r2SCAN predicts that a nanosheet of platinum disulphide (+2% equibiaxial in-plane strain) has an electron affinity (EA) of 4.71 eV.
LDA gives B2NAs (space group No. 156) a density of electronic states g(E) within roughly 0.2 eV on either side of the Fermi level of 0.169 states/eV per atom.
PBE gives Zn6Hg2S7Se (space group No. 156) (biaxial ε∥ = +2%, (11-20) plane) a harmonic mean of the directional hole effective masses of 0.449 m₀, a total energy per atom referenced to zero strain of 5.516 meV/atom and a mean biaxial stress (tension positive) of 2.182 GPa.
When unstrained AlAs (F-43m) is measured, the band gap is 2.16 eV (298 K). SCAN predicts that aluminium arsenide (uniaxial strain ∥ [001]: +2.4%, transverse dimensions constant) has a calculated Eg of 1.70 eV.